VTiO4, slab model of the (110) surface, about 14 Å thick ({112} on the underlying tetragonal axes) by PBEsol → electronic density of states near the Fermi level (within about 0.2 eV) 0.277 states/eV per atom, spin polarization around the Fermi energy 75.01 %, highest spin magnetic moment among all atomic sites 1.027 μB
cubic CrNb (space group Pm-3m) by PBEsol+SOC → electronic density of states near the Fermi level (within about 0.2 eV) 0.858 states/eV per atom
monoclinic Zr5S2 (space group C2/c), (001) slab, 6.4 Å film by r2SCAN+SOC → electronic density of states near the Fermi level (within about 0.2 eV) 0.742 states/eV per atom
Al5RhRu4, slab model of the (110) surface, about 9 Å thick ({310} on the underlying cubic axes), with In for the outermost Al by optB88-vdW → electronic density of states near the Fermi level (within about 0.2 eV) 0.839 states/eV per atom
monoclinic AgTeSe4 (space group P2/c), (010) slab, 7.9 Å film by optPBE-vdW → electronic density of states near the Fermi level (within about 0.2 eV) 0.424 states/eV per atom
rhombohedral GeSbTe3 (space group R3m), 2D form, 3 layers by r2SCAN+rVV10 → electronic density of states near the Fermi level (within about 0.2 eV) 0.451 states/eV per atom
tetragonal Bi2GaBa7O2 (space group I4/mmm), (001) slab, 14.4 Å film by PBEsol → electronic density of states near the Fermi level (within about 0.2 eV) 0.605 states/eV per atom
tetragonal ordered Cd0.8Hg0.2O (space group I4/m) by PBEsol → electronic density of states near the Fermi level (within about 0.2 eV) 0.172 states/eV per atom